DFT results

Task: estimate the LDA (VWN) result for Ga2In2Co2Fe (Fmmm).
Answer: largest local spin magnetic moment μ_spin 0.000 μB

Q: What does PBEsol+SOC give for chromium tetrafluoride (CrF4) (P2_1/c)?
A: The largest local spin magnetic moment μ_spin is 1.909 μB and the largest orbital moment magnitude on any atom is 0.050 μB.

Q: What does HSE12s give for Cu2FeCa3O6 (C2/m)?
A: The largest local spin magnetic moment μ_spin is 3.610 μB.

Measurements on ErAl2 (Fd-3m) find an ordered moment of 8.8 μB (for Er, neutron diffraction).
Task: estimate the DFT-PBEsol result for erbium dialuminide (ErAl2) (P6/mmm).
Answer: largest local spin magnetic moment μ_spin 2.492 μB

Task: estimate the HSE06+D3(BJ) result for oxygen (O) (P4_2/mnm).
Answer: largest local spin magnetic moment μ_spin 0.644 μB

Q: What does r2SCAN+SOC give for InMn2AgTe4 (I-42m) ((001) plane strained biaxially by +1.5%)?
A: The largest local spin magnetic moment μ_spin is 4.368 μB and the largest orbital moment magnitude on any atom is 0.017 μB.

Q: What does DFT-HSE06 give for PtNiF6 (R-3) ((10-10) plane strained biaxially by +1.5%)?
A: The largest local spin magnetic moment μ_spin is 1.806 μB, the E_strain is 1.599 meV/atom and the mean biaxial stress (tension positive) is 1.349 GPa.

Q: What does r2SCAN+SOC give for VMg2CaO4 (Cmmm) (remark: not the ground state)?
A: The largest local spin magnetic moment μ_spin is 2.592 μB and the largest orbital moment magnitude on any atom is 0.022 μB.